Calculated properties

compound  space group  case  functional  result
CdHgZnTe3  #44  (010) facet, d_slab = 9.2 Å  HSE06@PBE  computed bandgap 1.7 eV
VGe3  Pm-3n  -  GGA-PBE  electronic DOS in a window of about ±0.4 eV centered on the Fermi energy 0.586 states/eV per atom; spin polarisation in the vicinity of the Fermi level -16.87 %; maximum local spin moment 1.655 μ_B